Calculated properties

* monoclinic ThBaCs<sub>2</sub>S<sub>4</sub> in P2/m, #10, As<sub>S</sub> (next to 1 Th), x_As = 12.5%: r2SCAN meta-GGA net spin magnetic moment per cell 1 Bohr magnetons, highest spin moment of any atom 0.598 Bohr magnetons
* monoclinic Cr<sub>5</sub>CsS<sub>8</sub> in C2/m, #12, Cl<sub>S</sub> (site 1 of 4), x_Cl = 6.25%: DFT (PBEsol) (remark: not the ground state; doubtful: the moment doesn't fit the electron count, so bands are partly filled on this k-mesh) net spin magnetic moment per cell 29.23 Bohr magnetons, highest spin moment of any atom 2.719 Bohr magnetons
* triclinic HMnCl<sub>3</sub> in P-1, #2, Va<sub>Cl</sub>[0] (site 2 of 3), simulation box of 30 atoms: rVV10 (remark: not the ground state) net spin magnetic moment per cell 29 Bohr magnetons
* half-Heusler PtTiGe, Na<sub>Pt</sub>, substitution level 1/8: DFT-LDA (remark: doubtful) net spin magnetic moment per cell 0.091 Bohr magnetons, highest spin moment of any atom 0.012 Bohr magnetons
* HP-clinoenstatite MgSiO<sub>3</sub>, In<sub>Mg</sub> (site 1 of 2), substitution level 1/12: r2SCAN+D3(BJ)-ATM net spin magnetic moment per cell 1 Bohr magnetons, highest spin moment of any atom 0.238 Bohr magnetons
* 2H-YCuO2 in P63/mmc, Mn substituting for Y, 1 in 8: DFT (PBEsol) net spin magnetic moment per cell 4 Bohr magnetons, highest spin moment of any atom 3.442 Bohr magnetons
* orthorhombic Zn<sub>5</sub>Mg<sub>2</sub>Te<sub>7</sub> in Imm2, #44, Va<sub>Zn</sub>[0] (site 2 of 3), simulation box of 28 atoms: DFT (PBEsol) (remark: doubtful) net spin magnetic moment per cell 0.450 Bohr magnetons, highest spin moment of any atom 0.087 Bohr magnetons
* tetragonal VLiN<sub>2</sub> in I-42d, #122, Sn<sub>V</sub>, substitution level 1/10: AM05 net spin magnetic moment per cell 0.946 Bohr magnetons, highest spin moment of any atom 0.065 Bohr magnetons
* monoclinic CrScNa<sub>2</sub>Se<sub>4</sub> in P2/m, #10, Cd<sub>Cr</sub>, substitution level 1/4: DFT (PBEsol) (remark: doubtful: the moment doesn't fit the electron count, so bands are partly filled on this k-mesh) net spin magnetic moment per cell 8.3 Bohr magnetons, highest spin moment of any atom 2.861 Bohr magnetons
* stannite Cu2ZnGeS4 in I-42m, Mo substituting for Zn, 1 in 5: PBEsol+SOC (remark: doubtful: the moment doesn't fit the electron count, so bands are partly filled on this k-mesh) net spin magnetic moment per cell 1.857 Bohr magnetons, highest spin moment of any atom 0.931 Bohr magnetons, highest atom-resolved orbital moment m<sub>L</sub> in absolute value 0.069 Bohr magnetons
* orthorhombic AlHg<sub>2</sub>KS<sub>4</sub> in I222, #23, Hg<sub>Al</sub>[0], simulation box of 32 atoms: r2SCAN meta-GGA net spin magnetic moment per cell 1 Bohr magnetons, highest spin moment of any atom 0.144 Bohr magnetons
* trigonal Ca<sub>2</sub>SrTe<sub>3</sub> in P-3m1, #164, P<sub>Te</sub> (next to 6 Ca), x_P = 16.7%: PBEsol+SOC (remark: doubtful: the moment doesn't fit the electron count, so bands are partly filled on this k-mesh) net spin magnetic moment per cell 0.870 Bohr magnetons, highest spin moment of any atom 0.255 Bohr magnetons, highest atom-resolved orbital moment m<sub>L</sub> in absolute value 0.004 Bohr magnetons
* tetragonal FeSr<sub>2</sub>O<sub>3</sub>F in I4mm, #107, Va<sub>F</sub>[0], simulation box of 28 atoms: r2SCAN meta-GGA net spin magnetic moment per cell 1 Bohr magnetons, highest spin moment of any atom 3.791 Bohr magnetons
* Zn6Se5Te in P3m1, Cl substituting for Se (site 1 of 5), 20% Cl: r2SCAN meta-GGA (remark: doubtful: the moment doesn't fit the electron count, so bands are partly filled on this k-mesh) net spin magnetic moment per cell 0.637 Bohr magnetons, highest spin moment of any atom 0.208 Bohr magnetons
* monoclinic HfCrCN in Cm, #8, Va<sub>N</sub>[0], simulation box of 32 atoms: DFT (PBEsol) (remark: doubtful: the moment doesn't fit the electron count, so bands are partly filled on this k-mesh) net spin magnetic moment per cell 1.101 Bohr magnetons, highest spin moment of any atom 1.823 Bohr magnetons
* trigonal ZnCd<sub>3</sub>Mg<sub>2</sub>S<sub>6</sub> in P3m1, #156, In<sub>Cd</sub> (site 1 of 3), substitution level 1/12: PBEsol+U (remark: doubtful: the moment doesn't fit the electron count, so bands are partly filled on this k-mesh) net spin magnetic moment per cell 0.618 Bohr magnetons, highest spin moment of any atom 0.139 Bohr magnetons